r²SCAN run on amorphous InGaZnO4 of low density (4.75 g/cm³), O atom (bonded to 2 In, 1 Ga and 1 Zn; 3.42 Å from the defect) at an O vacancy (charge +2; the missing O was bonded to 1 In, 1 Ga and 1 Zn; nearest metals Zn at 1.7 Å, In at 2.3 Å, Ga at 2.3 Å, Ga at 3.3 Å and Zn at 3.5 Å) (remark: such values missed their lab check; a learned potential made the glass) finished: C_Q (e²qQ/h) of ¹⁷O = 3.08 MHz, EFG asymmetry parameter η = 0.46